{"formula": "MgMnCoPt", "sg": "P-42m, tetragonal", "case": "(100) in-plane biaxial strain of +1%", "xc": "MACE-MPA-0 (machine-learned potential)", "average volume per atom [A^3/atom]": 14}
{"formula": "Ti5In", "sg": "Cmmm, orthorhombic", "xc": "DFT-r2SCAN", "average volume per atom [A^3/atom]": 18}